First-principles data

Calculations on ZnInGeAs3 in Cm with r²SCAN yield a bulk modulus B of 64 GPa.
Calculations on MgPdZn in Cmcm with r²SCAN yield a bulk modulus B of 83 GPa.